Computed values

formula; symmetry; system; functional; remark; result
SnGe₅; P3m1; P = 1.5 GPa; r²SCAN; -; min. optical phonon freq. at Γ (imag. as negative) 47.93 cm^-1
ordered GaP₀.₇₅As₀.₂₅; P3m1; under biaxial strain of +0.5% in the (112̄0) plane; r²SCAN; -; "min. optical phonon freq. at Γ (imag. as negative) 59.45 cm^-1; orientationally averaged electronic relative permittivity εr,∞ 9.636; direction-averaged n(0) 3.104"
HfV₄; C2/m; -; r²SCAN; doubtful: it relaxed to a cell whose proportions differ from the given one's by over 8%; min. optical phonon freq. at Γ (imag. as negative) 33.37 cm^-1
Sc2NiZn; Amm2; -; HSE06; -; min. optical phonon freq. at Γ (imag. as negative) 120.8 cm^-1
ReInAl2; I4/mmm; -; PBEsol; -; min. optical phonon freq. at Γ (imag. as negative) 72.44 cm^-1
Pt₃RhCu₂Al₆; I4mm; under biaxial strain of +1% in the (001) plane; r²SCAN; -; min. optical phonon freq. at Γ (imag. as negative) 43.60 cm^-1
In₄Sb₃Bi; P4̄3m; under biaxial strain of +3% in the (001) plane; r²SCAN; -; min. optical phonon freq. at Γ (imag. as negative) 34.24 cm^-1
Zr₂NbCo₂; Immm; under biaxial strain of +3.6% in the (001) plane; MACE-MPA-0 (machine-learned potential); -; min. optical phonon freq. at Γ (imag. as negative) 77.61 cm^-1